Computed values

PET-MAD-S 1.6 (machine-learned potential) run on ordered ZnSe0.25S0.75 (Cm) finished: atomic volume = 20.3 Å3/atom
r²SCAN+D3(BJ) run on CN3Sc4 (Pm-3m) finished: polycrystalline longitudinal sound velocity = 9.744 km/s, transverse acoustic velocity vT in polycrystalline form = 5.907 km/s, elastic Debye temperature θD = 859.2 K
PBEsol+D3(BJ)-ATM run on Ga2In2P3Sb (Cmm2) finished: atomic volume = 24.0 Å3/atom
GGA-PBEsol run on AlAs3Ga2InP (Pm) finished: theoretical VBM–CBM gap = 0.68 eV
MACE-MPA-0 (machine-learned potential) run on Bi2Sb2SeSTe4, neutral Te vacancy (site 2 of 4) in a sheet, 20-atom cell, from the pure elements finished: E_form = 1.38 eV
GGA-PBE run on Pb3SSe2SnTe (Pmmm), neutral Se-site vacancy, 32-atom cell, from the pure elements finished: E_form = 2.10 eV
r²SCAN run on Cu3Sn, (0001)-oriented film, about 8 Å thick finished: work function = 4.53 eV
GGA-PBE run on half-Heusler BiMgNi finished: atomic volume = 20.6 Å3/atom
GGA-PBEsol run on ordered In0.5Ga0.5As (Cm) finished: atomic volume = 25.5 Å3/atom
DFT-LDA run on CaCuP (P63/mmc), neutral Cu on the P site, 24-atom cell, from the pure elements finished: E_form = 3.25 eV
rev-vdW-DF2 run on S3SeTiZr (P3m1), Sb substituting for Zr, 1 in 4 finished: energy of substitution = 4.79 eV
GGA-PBE run on CGe3 (11-20) (P3m1), 7.1 Å film finished: ionization potential = 4.27 eV
GGA-PBE run on O2Zr (100) (P42/nmc), 10.9 Å film finished: surface formation energy = 0.89 J m⁻² [expt.: O2Zr (tetragonal, P42/nmc): mean surface energy = 0.9 J/m² (powder, nanostructure, surface enthalpy, nanocrystalline, area from XRD crystallite size, oxide melt solution calorimetry)]
GGA-PBEsol run on CdSbSe3, neutral Se-site vacancy in a sheet, 30-atom cell (remark: doubtful) finished: ionization potential = 5.63 eV
HSE06@PBE run on 2H-SiC (P63mc), (10-10) surface, 21.4 Å film, hydrogen-capped finished: theoretical lowest direct band-gap energy E_dir = 3.840 eV [expt.: bulk SiC (cubic, F-43m): smallest direct gap = 6.0 eV (300 K)]
HSE06@PBE run on wurtzite MgO (10-10), 8.6 Å film finished: conduction band minimum below the vacuum level = 2.40 eV [expt.: MgO (Fm-3m): electron affinity = 1 eV]
r²SCAN run on SnSi2O6 (C222) finished: mean interatomic distance between tin and its 4 nearest neighbouring atoms = 1.923 Å
TPSS run on Au4P3Pb2Sb (Cm) finished: density of states N(E) averaged over approximately EF ± 0.4 eV = 0.336 states/eV per atom
GGA-PBE run on CaLiMg2 (110) (P4/mmm), 5.1 Å film (remark: doubtful) finished: density of states N(E) averaged over approximately EF ± 0.2 eV = 0.933 states/eV per atom
GGA-PBE run on cubic Laves phase CaRh2, Pd substituting for Rh, 1 in 16 finished: energy of substitution = -0.45 eV
rev-vdW-DF2 run on SeTeTi (P3m1), isolated sheet, 5 layers (remark: doubtful) finished: work function = 4.97 eV
GGA-PBEsol run on ordered Ta0.5Nb0.5 (100) (Cmmm), 9.8 Å film finished: theoretical VBM–CBM gap = 0.00 eV
GGA-PBEsol run on Fe4TbY (F-43m) (remark: doubtful) finished: density of states N(E) averaged over approximately EF ± 0.4 eV = 1.910 states/eV per atom, DOS spin polarization near EF = -56.44 %
MACE-MPA-0 (machine-learned potential) run on AlGa3In4N8 (P-4) finished: formation energy = -0.32 eV per atom
HSE run on HfSeTe, isolated sheet finished: conduction band minimum below the vacuum level = 4.64 eV
HSE run on O3Sb2 (001) (Pccn), 10.8 Å film finished: conduction band minimum below the vacuum level = 3.08 eV
rev-vdW-DF2 run on C2Se3TeTi4 (Amm2) finished: formation energy = -0.65 eV per atom
DFT-LDA run on InN, (10-10) film, about 12 Å thick, with Ga for the outermost In finished: theoretical VBM–CBM gap = 0.41 eV
PBEsol+D3(BJ) run on B2Te5 (100) (I4/m), 7.6 Å film finished: conduction band minimum below the vacuum level = 3.83 eV
DFT-LDA run on rutile TiO2 (P42/mnm), (110) surface, 6.4 Å film finished: theoretical VBM–CBM gap = 2.41 eV [expt.: bulk TiO2 (rutile, P42/mnm): band gap = 3.0 eV]
DFT-LDA run on NiS4Zn (010) (P21/c), 11.4 Å film finished: density of states N(E) averaged over approximately EF ± 0.2 eV = 0.459 states/eV per atom
DFT-LDA run on Be2PI (R3m), sheet, 2 layers (remark: doubtful) finished: ionization potential = 5.37 eV